Calculated properties

Crystal & System & Functional & Remark & Result \\
\hline
bare Ru(0001) & O atom (bonded to C and Ru; O-C 1.25 Å, O-Ru 2.11 Å) of intact adsorbed Ru(acac)3, coverage 0.63 per nm² & r2SCAN ΔSCF on r2SCAN+rVV10 geometries & its lab check passed, but had no case like this; partly dissociated, with a bond stretched by over 18% & binding energy of the O 1s photoemission line (zero at the Fermi level, calibrated using one measured line) 530.95 eV \\
clean Mo(110) & O atom (bonded to C and Hf) of intact adsorbed Hf(OiPr)4, θ = 0.65 nm⁻² & PBEsol ΔSCF on r2SCAN+rVV10 geometries & its lab check passed, but had no case like this; a charge-transfer final state, so the main line may lie higher & binding energy of the O 1s photoemission line (zero at the Fermi level, calibrated using one measured line) 531.46 eV \\
HfO2(-111) (monoclinic, hydroxylated, 2.3 terminal OH nm⁻² + 2.3 bridging OH nm⁻²) & O atom (bonded to C and Ti, and to Hf of the surface; one of 3 alike) of intact adsorbed Ti(OMe)4, θ = 0.76 nm⁻² & r2SCAN ΔSCF on r2SCAN+rVV10 geometries & its lab check passed, but had no case like this; a bond of the surface opens & O 1s core ionization energy (relative to the vacuum level of the surface with no adsorbate, calibrated using one experimental peak) 537.39 eV; O 1s BE shift from the substrate signal 2.18 eV; initial-state part of BE(O 1s) − BE(substrate O 1s) 1.58 eV; ΔBE_final(O 1s) vs. substrate peak 0.60 eV \\
amorphous SiO2 capacitor with W(110) electrodes and 1.8 excess O atoms per nm² & added O atom (bonded to 3 W at 1.99 to 2.13 Å; 1.2 Å outside the electrode's outer plane) at interstitial O (1.2 Å outside the electrode's outer plane) in a stack & PBEsol ΔSCF on r2SCAN geometries & atoms' shifts narrowly missed their lab check; one small model of the interface; the stack has a lower, rebuilt form; the oxide's binding energies are probably too high & O 1s CEBE (zero at EF, scale calibrated to one measured line) 530.71 eV \\
amorphous Ta2O5 with 4.7 OH per nm² & surface O atom (bonded to Ta, and to Ta of the adsorbate; 0.8 Å below the adsorbate-free surface's top heavy atom) beside the adsorbed product of the step O-H* + O-Ta(NtBu)(NEt2)2* → (O)2Ta(NtBu)(NEt2)* + HNEt2 (earlier: Ta(NtBu)(NEt2)3 binds at O-H and loses NEt2 as HNEt2), coverage 0.79 per nm² & r2SCAN ΔSCF on r2SCAN+rVV10 geometries & its lab check passed, but had no case like this; one small patch, and a learned potential made the glass; the surface is metastable, as it has a lower form; the product may have lower forms & O 1s core ionization energy (relative to the vacuum level of the surface with no adsorbate, calibrated using one experimental peak) 535.39 eV; O 1s BE shift from the substrate signal 0.16 eV; initial-state part of BE(O 1s) − BE(substrate O 1s) 0.08 eV; ΔBE_final(O 1s) vs. substrate peak 0.08 eV \\
(0001)-oriented hexagonal La2O3 with a hydroxylated surface carrying 10.0 OH sites per nm² & surface O atom (bonded to 5 La; 3.3 Å below the adsorbate-free surface's top heavy atom) beside the adsorbed product of the step O-AlCl2* + H2O → O-AlCl(OH)* + HCl (earlier: AlCl3 monomer binds at O-H and loses Cl as HCl), θ = 0.83 nm⁻² & PBEsol ΔSCF on r2SCAN+rVV10 geometries & its lab check passed, but had no case like this; one of several forms of this termination; the surface is metastable, as it has a lower form; the product may have lower forms; a little less sure, as it converged slowly & O 1s core ionization energy (relative to the vacuum level of the surface with no adsorbate, calibrated using one experimental peak) 531.88 eV \\
clean Pd(111) & O atom (bonded to 3 Pd of the surface) of reacted O3 (split into O2 (on Pd) and O (on Pd)), θ = 0.95 nm⁻² & RPBE ΔSCF on r2SCAN+rVV10 geometries & other products may be lower & binding energy of the O 1s photoemission line (zero at the Fermi level, calibrated using one measured line) 529.57 eV \\
clean p(2×2)-reconstructed Si0.5Ge0.5(100) surface with asymmetric dimers & O atom (in C5MoO5; bonded to C; one of 5 alike) of reacted Mo(CO)6 (split into C5MoO5 (on Ge and Si) and CO (on Si)), θ = 0.82 nm⁻² & r2SCAN ΔSCF on r2SCAN+rVV10 geometries & its lab check passed, but had no case like this; one random arrangement of the alloy; other products may be lower; less sure, as electrons probably drifted into a level that the hole pulls down & O 1s core ionization energy (relative to the vacuum level of the surface with no adsorbate, calibrated using one experimental peak) 537.91 eV \\
(101) surface of α-cristobalite SiO2 with a single-silanol density of 4.9 nm⁻² & O atom (in C4H13N2O3Si; bonded to 2 O) of the adsorbed product of the step O-SiH(NMe2)2* + O3 → O-SiH(NMe2)(NMeCH2-OOOH)* (earlier: SiH(NMe2)3 binds at O-H and loses NMe2 as HNMe2), θ = 0.61 nm⁻² & r2SCAN ΔSCF on r2SCAN+rVV10 geometries & its lab check passed, but had no case like this; the product may have lower forms; less sure, as electrons probably drifted into a level that the hole pulls down & O 1s core ionization energy (relative to the vacuum level of the surface with no adsorbate, calibrated using one experimental peak) 540.49 eV; O 1s BE shift from the substrate signal 2.52 eV; ΔBE_final(O 1s) vs. substrate peak -0.55 eV \\
hydroxylated α-Al2O3(0001) slab carrying 15.3 bridging OH groups per square nanometer of surface & surface O atom (bonded to 2 Al, and to Al of the adsorbate; 0.1 Å below the adsorbate-free surface's top heavy atom) beside the adsorbed product of the step O-H* + Al(OiPr)3 → O-Al(OiPr)2* + iPrOH, θ = 0.73 nm⁻² & PBEsol ΔSCF on r2SCAN+rVV10 geometries & its lab check passed, but had no case like this; the product may have lower forms & O 1s core ionization energy (relative to the vacuum level of the surface with no adsorbate, calibrated using one experimental peak) 534.01 eV; O 1s BE shift from the substrate signal -0.33 eV \\
clean Cu(111) & O atom (in C4O4W; bonded to C; one of 4 alike) of the adsorbed product of the step W(CO)5* → W(CO)4* + CO* (earlier: W(CO)6 dissociates at its bond to CO), θ = 1.14 nm⁻² & PBEsol ΔSCF on r2SCAN+rVV10 geometries & its lab check passed, but had no case like this; the product may have lower forms & binding energy of the O 1s photoemission line (zero at the Fermi level, calibrated using one measured line) 531.62 eV \\
bare AlN(10-10) surface & O atom (bonded to C, and to Al of the surface; O-C 1.21 Å, O-surface Al 1.87 Å; one of 2 alike) of intact adsorbed W(CO)6, θ = 1.08 nm⁻² & r2SCAN ΔSCF on r2SCAN+rVV10 geometries & its lab check passed, but had no case like this; at best metastable, as a reacted form is lower; a bond of the surface opens & O 1s core ionization energy (relative to the vacuum level of the surface with no adsorbate, calibrated using one experimental peak) 538.04 eV \\
bare monoclinic ZrO2(-111) & O atom (in C12H10Co2O6; bonded to C, and to Zr of the surface; O-C 1.24 Å, O-surface Zr 2.22 Å) of reacted dicobalt hexacarbonyl tert-butylacetylene (rearranged), coverage 0.75 per nm² & r2SCAN ΔSCF on r2SCAN+rVV10 geometries & its lab check passed, but had no case like this; other products may be lower & O 1s core ionization energy (relative to the vacuum level of the surface with no adsorbate, calibrated using one experimental peak) 536.88 eV; O 1s BE shift from the substrate signal 1.73 eV; initial-state part of BE(O 1s) − BE(substrate O 1s) 1.25 eV; ΔBE_final(O 1s) vs. substrate peak 0.48 eV \\
bare Co(0001) & O atom (bonded to O, and to Co of the surface; one of 2 alike) of intact adsorbed O3, coverage 1.19 per nm² & RPBE ΔSCF on r2SCAN+rVV10 geometries & at best metastable, as a reacted form is lower & binding energy of the O 1s photoemission line (zero at the Fermi level, calibrated using one measured line) 530.62 eV \\
β-Si3N4 (10-10) with surface densities of 4.5 nm⁻² for NH2 and 4.5 nm⁻² for NH & O atom (bonded to N and Si of the surface) of adsorbed atomic O, θ = 0.76 nm⁻² & HSE06 ΔSCF on r2SCAN+rVV10 geometries & its lab check passed, but had no case like this; at best metastable, as a reacted form is lower; a bond of the surface opens; less sure, as electrons probably drifted into a level that the hole pulls down & O 1s core ionization energy (relative to the vacuum level of the surface with no adsorbate, calibrated using one experimental peak) 536.47 eV \\
clean bixbyite Y2O3(111) surface & O atom (in CHO2; bonded to C, and to Y of the surface) of reacted HCOOH (split into CHO2 (on Y) and H (on O)), θ = 0.52 nm⁻² & PBEsol ΔSCF on r2SCAN+rVV10 geometries & its lab check passed, but had no case like this; other products may be lower; less sure, as electrons probably drifted into a level that the hole pulls down & O 1s core ionization energy (relative to the vacuum level of the surface with no adsorbate, calibrated using one experimental peak) 537.12 eV; O 1s BE shift from the substrate signal 3.08 eV \\
hydroxylated bixbyite In2O3(111) substrate with 3.4 × 10¹⁴ bridging OH groups/cm² & surface O atom (bonded to In, and to Sn of the adsorbate; accepting an H bond from O; 0.7 Å above the adsorbate-free surface's top heavy atom) beside the adsorbed product of the step O-Sn(NMe2)3* + H2O → O-Sn(NMe2)2(OH)* + HNMe2 (earlier: Sn(NMe2)4 binds at O-H and loses NMe2 as HNMe2), θ = 0.56 nm⁻² & PBEsol ΔSCF on r2SCAN+rVV10 geometries & its lab check passed, but had no case like this; the product may have lower forms & O 1s core ionization energy (relative to the vacuum level of the surface with no adsorbate, calibrated using one experimental peak) 533.89 eV; O 1s BE shift from the substrate signal -0.16 eV \\
Si(111)-2×2 with adatoms plus rest atoms, clean & O atom (bonded to C, and to Si of the surface; accepting an H bond from O) of intact adsorbed acetylacetone (enol), θ = 0.65 nm⁻² & HSE06 ΔSCF on r2SCAN+rVV10 geometries & the real surface's full reconstruction is left out; at best metastable, as a reacted form is lower & O 1s core ionization energy (relative to the vacuum level of the surface with no adsorbate, calibrated using one experimental peak) 536.65 eV \\
amorphous InGaZnO4 surface with OH at an areal density of 6.9 nm⁻² & surface O atom (bonded to Zn and 2 Ga, and to Hf of the adsorbate; 0.6 Å below the adsorbate-free surface's top heavy atom) beside the adsorbed product of the step O-H* + O-Hf(NEtMe)3* → (O)2Hf(NEtMe)2* + HNEtMe (earlier: Hf(NEtMe)4 binds at O-H and loses NEtMe as HNEtMe), θ = 0.86 nm⁻² & PBEsol ΔSCF on r2SCAN+rVV10 geometries & its lab check passed, but had no case like this; one small patch, and a learned potential made the glass; the surface is metastable, as it has a lower form; the product may have lower forms & O 1s core ionization energy (relative to the vacuum level of the surface with no adsorbate, calibrated using one experimental peak) 535.61 eV; O 1s BE shift from the substrate signal 0.96 eV \\
monoclinic HfO2(001) sandwiched between TiN(111) electrodes & O atom (bonded to 3 Hf at 2.05 to 2.11 Å; 2.5 Å from the defect's centre; 3.3 Å into the monoclinic HfO2(001) from the electrode's outer plane) at interstitial O (0.9 Å outside the electrode's outer plane) in a stack & PBEsol ΔSCF on r2SCAN geometries & atoms' shifts narrowly missed their lab check; one small model of the interface; the oxide's binding energies are probably too high & O 1s CEBE (zero at EF, scale calibrated to one measured line) 531.33 eV \\
hydroxylated (0001) slab of wurtzite ZnO (bridging OH: 5.6 nm⁻²) & surface O atom (bonded to H and Zn, and to Ga of the adsorbate; 0.4 Å above the adsorbate-free surface's top heavy atom) beside the adsorbed product of the step O-H* + O-GaMe2* → (O)2GaMe* + CH4 (earlier: GaMe3 binds at O-H and loses Me as CH4), θ = 0.92 nm⁻² & PBEsol ΔSCF on r2SCAN+rVV10 geometries & its lab check passed, but had no case like this; the slab has an unscreened polarization field; the slab's own field lowers the top's lines by roughly 0.2 eV against the substrate's; the product may have lower forms & O 1s core ionization energy (relative to the vacuum level of the surface with no adsorbate, calibrated using one experimental peak) 534.75 eV; O 1s BE shift from the substrate signal 1.23 eV \\
hydroxylated anatase TiO2(001) at a terminal OH coverage of 4.7 nm⁻² & O atom (bonded to Mo) of intact adsorbed MoOCl4, θ = 0.78 nm⁻² & r2SCAN ΔSCF on r2SCAN+rVV10 geometries & its lab check passed, but had no case like this; the real surface's full reconstruction is left out; less sure, as electrons probably drifted into a level that the hole pulls down & O 1s core ionization energy (relative to the vacuum level of the surface with no adsorbate, calibrated using one experimental peak) 537.50 eV; O 1s BE shift from the substrate signal 1.85 eV; ΔBE_final(O 1s) vs. substrate peak 0.12 eV \\
clean Pt(111) & O atom (in CH2O; bonded to C, and to 2 Pt of the surface) of the adsorbed product of the step OMe* → H2C=O* + H* (earlier: OMe is adsorbed alone), θ = 0.94 nm⁻² & PBEsol ΔSCF on r2SCAN+rVV10 geometries & the program warned about the relaxation's electronic state; the product may have lower forms & binding energy of the O 1s photoemission line (zero at the Fermi level, calibrated using one measured line) 530.53 eV \\
amorphous Al2O3 MIM capacitor with Pt(111) electrodes & O atom (bonded to 3 Al at 1.83 to 1.91 Å; 4.1 Å into the amorphous Al2O3 from the electrode's outer plane) in a stack & r2SCAN ΔSCF & atoms' shifts narrowly missed their lab check; one small model of the interface; the oxide's binding energies are probably too high & O 1s CEBE (zero at EF, scale calibrated to one measured line) 529.90 eV \\
bare Ta(110) & O atom (bonded to H and C, and to 2 Ta of the surface) of intact adsorbed HCOOH, coverage 0.81 per nm² & RPBE ΔSCF on r2SCAN+rVV10 geometries & - & binding energy of the O 1s photoemission line (zero at the Fermi level, calibrated using one measured line) 534.12 eV \\